* calcium beryllium phosphide (CaBeP2) (Pnma, no. 62): HSE06 calculated E_gap 0.0 eV
* ordered Hg0.5Zn0.5O (R-3m, no. 166): HSE06 calculated E_gap 2.2 eV